- Th diffusion along the Ir(111)/N-terminated WC-type TaN(0001) coincidence interface, domain-matched at 16:13 surface unit cells, 13.9° twist, TaN carrying strains of 2.7% and 2.7%: RPBE (remark: the same calculation in r2SCAN missed its lab check; an idealized interface; may depend on the cell's width) migration energy of the substitutional thorium–iridium vacancy complex along [-101] 4.64 eV, migration energy of the substitutional thorium–iridium vacancy complex along [1-21] 4.64 eV, Em of the Th interstitial/interstitialcy along [-101] 2.69 eV